Calculated properties

formula	system	functional	hole mass (harmonic mean over directions) [m_e]	energy relative to the unstrained cell [meV/atom]	uniaxial stress, positive in tension [GPa]
zircon-type ScPO₄	-1.5% uniaxial strain along [110]	DFT-PBEsol	2.393	0.892	-1.700